DFT results

formula; space group; case; functional; remark; result
Au₂Ag₂In; R3m; neutral v_Au (next to 9 Au and 3 In), 35-atom cell; r2SCAN; -; "mean outward displacement of first-shell atoms from the defect site -0.063 angstrom; maximum host-atom displacement 0.085 angstrom"
Cd₃SnTe₄; I4̄2m; neutral v_Sn, 32-atom cell; r2SCAN; -; "mean outward displacement of first-shell atoms from the defect site -0.354 angstrom; maximum host-atom displacement 0.354 angstrom"
MnRh3Zn4; P4/mmm; neutral Mn-on-Zn antisite (next to 8 Rh and 6 Zn), 32-atom cell; r2SCAN; -; "mean outward displacement of first-shell atoms from the defect site 0.006 angstrom; maximum host-atom displacement 0.035 angstrom"
YAg; Pm3̄m; neutral v_Y, 32-atom cell; r2SCAN; -; "mean outward displacement of first-shell atoms from the defect site 0.147 angstrom; maximum host-atom displacement 0.169 angstrom"
Nb₂CrMn; Fm3̄m; neutral v_Mn, 32-atom cell; r2SCAN; -; "mean outward displacement of first-shell atoms from the defect site -0.042 angstrom; maximum host-atom displacement 0.042 angstrom"
YTiAu₆; Pmm2; neutral v_Y, 32-atom cell; r2SCAN; -; "mean outward displacement of first-shell atoms from the defect site -0.099 angstrom; maximum host-atom displacement 0.186 angstrom"
ScFe₄Si₂; P4₂/mnm; neutral Si_Fe, 28-atom cell; PBEsol; doubtful; "mean outward displacement of first-shell atoms from the defect site 0.022 angstrom; maximum host-atom displacement 0.199 angstrom"
Ga₄N₂PAs; Pm; neutral Ga_As, 32-atom cell; r2SCAN; -; "mean outward displacement of first-shell atoms from the defect site -0.016 angstrom; maximum host-atom displacement 0.291 angstrom"
ordered Hf₀.₈Zr₀.₂C; I4/mmm; neutral v_Hf (site 2 of 2), 50-atom cell; r2SCAN; -; "mean outward displacement of first-shell atoms from the defect site 0.115 angstrom; maximum host-atom displacement 0.120 angstrom"
RbTlClBr; P4/mmm; neutral Cl_Br, 32-atom cell; r2SCAN; -; "mean outward displacement of first-shell atoms from the defect site -0.063 angstrom; maximum host-atom displacement 0.074 angstrom"
Pt₃AgCu₂Al₂; Pmmm; neutral Cu_Al, 32-atom cell; r2SCAN; -; "mean outward displacement of first-shell atoms from the defect site -0.002 angstrom; maximum host-atom displacement 0.080 angstrom"
ordered Cd₀.₈₇₅Hg₀.₁₂₅S; P3m1; neutral Hg_Cd (site 7 of 7), 48-atom cell; r2SCAN; -; "mean outward displacement of first-shell atoms from the defect site 0.021 angstrom; maximum host-atom displacement 0.032 angstrom"
Ti3MoAl2; P-3m1; neutral Mo-on-Al antisite, 54-atom cell; r2SCAN; doubtful: a label or description may not fit the structure that was computed; mean outward displacement of first-shell atoms from the defect site -0.036 angstrom
Nb₂Mo₃N₅; P6̄m2; neutral v_Mo (site 1 of 2), 40-atom cell; r2SCAN; -; "mean outward displacement of first-shell atoms from the defect site 0.058 angstrom; maximum host-atom displacement 0.133 angstrom"
α-niobium dioxide; -; neutral v_Nb (site 1 of 2), 48-atom cell; r2SCAN; -; "mean outward displacement of first-shell atoms from the defect site 0.179 angstrom; maximum host-atom displacement 0.441 angstrom"
ordered In₀.₅Ga₀.₅As₀.₂₅Sb₀.₇₅; Amm2; neutral In_As, 32-atom cell; r2SCAN; -; "mean outward displacement of first-shell atoms from the defect site 0.113 angstrom; maximum host-atom displacement 0.148 angstrom"